Simulation summary

AuBe5-type Ni<sub>5</sub>Zr, (111)-plane biaxial strain: -0.8%
functional: PET-OMat-S (machine-learned potential)
E(ε) − E(0): 1.682 meV atom⁻¹
mean in-plane normal stress in the tension-positive convention: -2.746 GPa

AgEuHfWO6 (F-43m)
functional: DFT (PBEsol)
magnetic moment: 0.68 Bohr magnetons per atom

N<sub>5</sub>NbTi<sub>4</sub> (No. 166), -1.6% strain applied along the [0001] axis
functional: r2SCAN meta-GGA
V/N: 9.7 Å^3/atom

Al<sub>2</sub>N<sub>4</sub>ScY (No. 5)
functional: PBEsol0
remark: doubtful: it includes the strain energy of another functional's geometry
relative energy taking the Pmm2 atomic ordering with 46% unlike-species pairs as zero: 14.40 meV atom⁻¹